Calculated properties

At the r2SCAN+rVV10 level, a tetragonal AlInP2(001) [zincblende (100)]/cubic AlAs(100) junction, fit 2 (remark: not checked against measurements) shows a valence band offset of AlInP2 with respect to AlAs of -0.10 eV and a conduction band offset of AlInP2 with respect to AlAs of 0.04 eV.

At the r²SCAN level, the HfB2/Si(110) interface shows an interfacial energy σ of 1.73 J m-2.